When Li4TiSnN4 (C2/m) is calculated with DFT-PBEsol (remark: doubtful: the cell and its end members may not have kept one structure), the alloy formation enthalpy from the P-3m1 parent compounds Li2TiN2 and Li2SnN2 is 64.41 meV atom⁻¹.